Calculated properties

In2GaSbAs2 (space group P3m1, No. 156) was studied in r2SCAN, where its cell length a equals 4.327 Å and its lattice parameter c equals 21.25 Å.

Within LDA (VWN), Hg substituting for Ga in beta-GaS (space group P63/mmc) (25% Hg) is found to have a calculated electronic gap between occupied and empty levels of 0.000 eV.